the reaction Ti(CH3)Cl* → TiCl* + CH3* on Al-terminated Al3Ti(110) / harmonic transition-state theory on RPBE//rev-vdW-DF2 / log10 of the forward rate constant in s⁻¹ (200 °C): 7.0 / log10 of the forward rate constant in s⁻¹ (300 °C): 8.2 / log10 of the forward rate constant in s⁻¹ (400 °C): 9.0 / log10 of the backward rate constant in s⁻¹ (300 °C, per site at unit coverages): 8.5
InGaZnO4 (amorphous), O atom (bonded to 1 In and 2 Ga at 1.83 to 2.26 Å), quenched sample no. 1, free of defects / r2SCAN with semicore states (remark: such values missed their lab check; a learned potential made the glass) / quadrupole coupling C_Q of ¹⁷O: 5.32 MHz